Simulation summary

otherwise unpassivated InAs(110) surface, reaction H* → H(g) (desorption of a radical) at a surface In atom, adjacent to a bare arsenic site, in-plane cell area 1.57 nm²
functional: r²SCAN+rVV10
In-H interatomic distance before bond rupture: 1.73 angstrom